Simulation summary

| Crystal | Symmetry | System | Theory | Result |
|---|---|---|---|---|
| orthorhombic Mg₃TeSe₂ | Cmcm | carriers: holes | hybrid DFT (HSE06) | mh* in the lightest direction (HSE06) 0.57 m₀; largest principal hole effective mass (HSE06) 2.24 m₀; assured valence-band density of states effective mass at the HSE06 level 1.23 m₀; p-type Fermi surface complexity factor calculated with the HSE06 hybrid functional 1.4; assured valence-band Fermi surface complexity factor Nv*K* from HSE06 1.4; min[E_VB1(k) − E_VB2(k)] for the top two valence bands near the VBM (HSE06) 0.04 eV |
| trigonal TiSr₃Ge₂O₉ | P3̄m1 | - | hybrid DFT (HSE06) | formation energy from the elements -2.6 eV atom⁻¹ |